DFT results

ErPt<sub>2</sub>Si<sub>2</sub> (101) [No. 139], top layer a half-occupied layer of Er, then Pt; r2SCAN meta-GGA; work function 3.57 eV
Cu<sub>2</sub>LiP<sub>2</sub>Yb (01-11) [No. 164], top layer a half-occupied layer of Li, then Cu; r2SCAN meta-GGA; work function 3.62 eV
Sc3Te [Cmcm], (021) surface, ending in Sc over ScTe; r2SCAN meta-GGA; work function 3.33 eV
Ge<sub>2</sub>HoMn<sub>2</sub> (001) [No. 139], top layer a half-occupied layer of Ho, then Ge and 2 Mn; r2SCAN meta-GGA; work function 3.23 eV
Al<sub>2</sub>Mn<sub>3</sub>Si<sub>3</sub> (001) [No. 2], top layer a half-occupied layer of Si, then Mn; r2SCAN meta-GGA; work function 4.18 eV
Ag<sub>3</sub>CrF<sub>7</sub> (001) [No. 8], top layer 2 F, then F; r2SCAN meta-GGA; work function 7.11 eV
Ge<sub>2</sub>LaPd<sub>2</sub> (001) [No. 139], top layer a half-occupied layer of La, then Ge; r2SCAN meta-GGA; work function 2.48 eV
S<sub>7</sub>Sc<sub>5</sub> (010) [No. 12], top layer S7Sc5, then S7Sc5; r2SCAN meta-GGA; work function 3.99 eV
AsPdSr (10-10) [No. 194], top layer a half-occupied layer of Sr, then PdAs; r2SCAN meta-GGA; work function 2.62 eV
CoPZr<sub>4</sub> (100) [No. 124], top layer P, then Zr; r2SCAN meta-GGA; work function 4.50 eV
Al<sub>3</sub>La<sub>2</sub>MgPd<sub>4</sub> (100) [No. 115], top layer LaPd<sub>2</sub>Al<sub>2</sub>, then LaMgPd<sub>2</sub>Al; r2SCAN meta-GGA; work function 3.78 eV
Cu<sub>2</sub>P<sub>2</sub>Zr (10-11) [No. 164], top layer Cu, then P; r2SCAN meta-GGA; work function 4.21 eV
B2 FeRh (100) [No. 221], top layer a half-occupied layer of Fe, then Rh; r2SCAN meta-GGA; work function 4.02 eV
CoPu<sub>3</sub> (021) [No. 63], top layer Pu, then PuCo; r2SCAN meta-GGA; work function 2.62 eV
Ga<sub>2</sub>GeMn<sub>2</sub> (201) [No. 12], top layer Ga, then Mn; r2SCAN meta-GGA; work function 4.34 eV
Zr2V3Ru [P63/mmc], (10-11) surface, ending in half a plane of Ru over ZrV; r2SCAN meta-GGA; work function 3.30 eV